CaMg4Ge3 [P4/mmm, #123]
functional: PET-OMAD-S (machine-learned potential)
Voigt–Reuss–Hill shear modulus: 18.51 GPa
Young's modulus E in the Hill approximation: 49.34 GPa
c11: 96.17 GPa
c12: 15.10 GPa
c13: 31.48 GPa
c33: 94.51 GPa

Pb5S4Te [R-3m, #166]
functional: PET-OMat-S (machine-learned potential)
Voigt–Reuss–Hill shear modulus: 25.18 GPa
Young's modulus E in the Hill approximation: 64.12 GPa
c11: 79.71 GPa
c12: 27.15 GPa
c13: 36.34 GPa
c33: 65.42 GPa

MgNb2S6 [C2/m]
functional: DFT-r2SCAN
Voigt–Reuss–Hill shear modulus: 11.96 GPa
Young's modulus E in the Hill approximation: 31.27 GPa
ν_VRH: 0.307
aggregate compressional wave velocity VP: 3.878 km/s
isotropic aggregate VS: 2.045 km/s

Ca2Pd3As [R-3m]
functional: SevenNet-l3i5 (machine-learned potential)
Voigt–Reuss–Hill shear modulus: 28.57 GPa
Young's modulus E in the Hill approximation: 77.72 GPa
c11: 137.5 GPa
c12: 66.65 GPa
c13: 69.23 GPa
c33: 150.5 GPa

Ba3SrZnCd [Amm2, #38]
functional: PET-MAD-S 1.6 (machine-learned potential)
Voigt–Reuss–Hill shear modulus: 9.55 GPa
Young's modulus E in the Hill approximation: 23.67 GPa
ω_max(Γ) of the simulation cell: 107.3 cm⁻¹
enthalpy of mixing ΔH_mix from the Cmmm end members Ba4ZnCd and Sr4ZnCd: 2.346 meV/atom
ν_VRH: 0.240
aggregate compressional wave velocity VP: 2.543 km/s

Hg2Zn2Se3Te [P-4m2, #115]
functional: PET-OMat-S (machine-learned potential)
Voigt–Reuss–Hill shear modulus: 18.66 GPa
Young's modulus E in the Hill approximation: 49.26 GPa
c11: 74.70 GPa
c12: 23.60 GPa
c13: 38.18 GPa
c33: 62.13 GPa

Sr5ZnO6 [C2/m, #12]
functional: DFT-PBEsol
Voigt–Reuss–Hill shear modulus: 47.17 GPa
Young's modulus E in the Hill approximation: 119.4 GPa
ν_VRH: 0.266
aggregate compressional wave velocity VP: 5.296 km/s
isotropic aggregate VS: 2.992 km/s

Ba2CoO3 [Immm, #71]
functional: rigid-ion Morse (force field)
remark: doubtful: it relaxed to a cell whose proportions differ from the given one's by over 8%
Voigt–Reuss–Hill shear modulus: 33.20 GPa
Young's modulus E in the Hill approximation: 85.60 GPa
ν_VRH: 0.289
aggregate compressional wave velocity VP: 4.322 km/s
isotropic aggregate VS: 2.354 km/s
elastic Debye temperature θD: 300.4 K

CuInO2 [C2/m, #12]
functional: PET-OMAD-S (machine-learned potential)
Voigt–Reuss–Hill shear modulus: 32.43 GPa
Young's modulus E in the Hill approximation: 89.94 GPa
ν_VRH: 0.387
aggregate compressional wave velocity VP: 5.237 km/s
isotropic aggregate VS: 2.252 km/s
elastic Debye temperature θD: 316.9 K

Rb2Sb2STeSe2 [P1, #1]
functional: DFT-PBEsol
Voigt–Reuss–Hill shear modulus: 5.64 GPa
Young's modulus E in the Hill approximation: 14.79 GPa
ω_max(Γ) of the simulation cell: 318.9 cm⁻¹
ν_VRH: 0.312
aggregate compressional wave velocity VP: 2.221 km/s
isotropic aggregate VS: 1.161 km/s

Cd2HgS2Te [P3m1]
functional: Stillinger-Weber (force field)
Voigt–Reuss–Hill shear modulus: 25.28 GPa
Young's modulus E in the Hill approximation: 65.63 GPa
c11: 88.14 GPa
c12: 37.26 GPa
c13: 34.94 GPa
c33: 97.02 GPa

ZrNb4 [R-3m]
functional: PET-OMAD-S (machine-learned potential)
Voigt–Reuss–Hill shear modulus: 12.23 GPa
Young's modulus E in the Hill approximation: 35.57 GPa
c11: 144.9 GPa
c12: 123.1 GPa
c13: 120.4 GPa
c33: 140.1 GPa

NbZn2Ga [P4/mmm]
functional: SevenNet-l3i5 (machine-learned potential)
Voigt–Reuss–Hill shear modulus: 41.03 GPa
Young's modulus E in the Hill approximation: 110.9 GPa
c11: 178.2 GPa
c12: 118.2 GPa
c13: 97.31 GPa
c33: 147.8 GPa

CdHg2ZnSTe3 [Amm2]
functional: DFT-PBEsol
Voigt–Reuss–Hill shear modulus: 14.87 GPa
Young's modulus E in the Hill approximation: 40.18 GPa
ω_max(Γ) of the simulation cell: 222.9 cm⁻¹
enthalpy of mixing ΔH_mix from the Amm2 end members Cd3ZnSTe3 and Hg3ZnSTe3: 8.697 meV/atom
ν_VRH: 0.351
aggregate compressional wave velocity VP: 3.084 km/s

Al2CO [P-4m2, #115]
functional: MACE-MPA-0 (machine-learned potential)
Voigt–Reuss–Hill shear modulus: 92.72 GPa
Young's modulus E in the Hill approximation: 236.1 GPa
c11: 346.1 GPa
c12: 89.28 GPa
c13: 122.2 GPa
c33: 223.3 GPa

YRh2NiB [P4/mmm, #123]
functional: MACE-MPA-0 (machine-learned potential)
Voigt–Reuss–Hill shear modulus: 59.61 GPa
Young's modulus E in the Hill approximation: 159.0 GPa
c11: 283.5 GPa
c12: 106.5 GPa
c13: 97.69 GPa
c33: 266.0 GPa

Au7Cu [Fmmm, #69]
functional: PET-OMAD-S (machine-learned potential)
Voigt–Reuss–Hill shear modulus: 21.85 GPa
Young's modulus E in the Hill approximation: 62.72 GPa
ν_VRH: 0.435
aggregate compressional wave velocity VP: 3.230 km/s
isotropic aggregate VS: 1.092 km/s
elastic Debye temperature θD: 145.7 K

CaMgZn2Al [I-4m2, #119]
functional: MACE-MPA-0 (machine-learned potential)
Voigt–Reuss–Hill shear modulus: 23.11 GPa
Young's modulus E in the Hill approximation: 59.84 GPa
c11: 63.29 GPa
c12: 39.07 GPa
c13: 38.53 GPa
c33: 80.64 GPa

Ca2GeSi [Amm2, #38]
functional: PET-MAD-S 1.6 (machine-learned potential)
Voigt–Reuss–Hill shear modulus: 39.23 GPa
Young's modulus E in the Hill approximation: 92.63 GPa
ν_VRH: 0.181
aggregate compressional wave velocity VP: 5.705 km/s
isotropic aggregate VS: 3.561 km/s
elastic Debye temperature θD: 403.4 K

Mg4Sc4ZnNi [Cmmm, #65]
functional: SevenNet-l3i5 (machine-learned potential)
remark: doubtful: it relaxed to a cell whose proportions differ from the given one's by over 8%
Voigt–Reuss–Hill shear modulus: 19.56 GPa
Young's modulus E in the Hill approximation: 51.91 GPa
ν_VRH: 0.327
aggregate compressional wave velocity VP: 4.929 km/s
isotropic aggregate VS: 2.498 km/s
elastic Debye temperature θD: 301.0 K

ScZrCu2Ga2 [P-6m2, #187]
functional: PET-MAD-S 1.6 (machine-learned potential)
Voigt–Reuss–Hill shear modulus: 55.50 GPa
Young's modulus E in the Hill approximation: 141.4 GPa
c11: 183.2 GPa
c12: 80.73 GPa
c13: 69.76 GPa
c33: 142.5 GPa

In2PbI3Cl3 [P1, #1]
functional: DFT-PBEsol
Voigt–Reuss–Hill shear modulus: 3.53 GPa
Young's modulus E in the Hill approximation: 9.42 GPa
ω_max(Γ) of the simulation cell: 240.6 cm⁻¹
enthalpy of mixing ΔH_mix from the R3 end members In2PbI6 and In2PbCl6: 21.09 meV/atom
ν_VRH: 0.335
aggregate compressional wave velocity VP: 1.698 km/s

Ca2CdIn [P4/mmm, #123]
functional: PET-OMat-S (machine-learned potential)
Voigt–Reuss–Hill shear modulus: 18.59 GPa
Young's modulus E in the Hill approximation: 46.78 GPa
c11: 44.31 GPa
c12: 23.71 GPa
c13: 27.59 GPa
c33: 44.36 GPa

Ca2Cu2In [Immm]
functional: PET-OMat-S (machine-learned potential)
Voigt–Reuss–Hill shear modulus: 20.98 GPa
Young's modulus E in the Hill approximation: 54.73 GPa
ν_VRH: 0.304
aggregate compressional wave velocity VP: 3.981 km/s
isotropic aggregate VS: 2.112 km/s
elastic Debye temperature θD: 248.1 K

Ta4WN5 [P-6m2]
functional: SevenNet-l3i5 (machine-learned potential)
Voigt–Reuss–Hill shear modulus: 151.4 GPa
Young's modulus E in the Hill approximation: 388.1 GPa
c11: 497.7 GPa
c12: 232.4 GPa
c13: 137.5 GPa
c33: 657.0 GPa

MgZrPdGa [F-43m, #216]
functional: PET-OMat-S (machine-learned potential)
Voigt–Reuss–Hill shear modulus: 37.51 GPa
Young's modulus E in the Hill approximation: 100.1 GPa
c11: 128.3 GPa
c12: 87.50 GPa
c44: 56.30 GPa
ν_VRH: 0.335

Ir2CoGa [P4/mmm, #123]
functional: DFT-r2SCAN
remark: not the ground state; doubtful
Voigt–Reuss–Hill shear modulus: 91.28 GPa
Young's modulus E in the Hill approximation: 244.0 GPa
c11: 406.9 GPa
c12: 141.7 GPa
c13: 203.5 GPa
c33: 328.2 GPa

NaZnSeH [R-3m, #166]
functional: PET-OMAD-S (machine-learned potential)
Voigt–Reuss–Hill shear modulus: 19.03 GPa
Young's modulus E in the Hill approximation: 48.05 GPa
c11: 75.91 GPa
c12: 27.47 GPa
c13: 19.66 GPa
c33: 38.24 GPa

Co2NiCu3Zn3Al3 [Cmm2]
functional: SevenNet-0 (machine-learned potential)
Voigt–Reuss–Hill shear modulus: 29.61 GPa
Young's modulus E in the Hill approximation: 82.52 GPa
ω_max(Γ) of the simulation cell: 322.2 cm⁻¹
enthalpy of mixing ΔH_mix from the P4mm end members NiCuZnAl and CoCuZnAl: 3.302 meV/atom
ν_VRH: 0.393
aggregate compressional wave velocity VP: 4.872 km/s

LuScIn2N4 [R-3m]
functional: PET-OMat-S+D3(BJ) (machine-learned potential)
Voigt–Reuss–Hill shear modulus: 98.61 GPa
Young's modulus E in the Hill approximation: 250.7 GPa
c11: 352.7 GPa
c12: 114.1 GPa
c13: 97.68 GPa
c33: 320.5 GPa

CdHgSTe [Pmm2, #25]
functional: DFT-PBEsol
Voigt–Reuss–Hill shear modulus: 14.59 GPa
Young's modulus E in the Hill approximation: 39.90 GPa
ν_VRH: 0.367
aggregate compressional wave velocity VP: 3.224 km/s
isotropic aggregate VS: 1.477 km/s
elastic Debye temperature θD: 160.7 K

LaScO3 [P2_1/m, #11]
functional: DFT-PBEsol
Voigt–Reuss–Hill shear modulus: 47.05 GPa
Young's modulus E in the Hill approximation: 122.4 GPa
ν_VRH: 0.300
aggregate compressional wave velocity VP: 5.776 km/s
isotropic aggregate VS: 3.086 km/s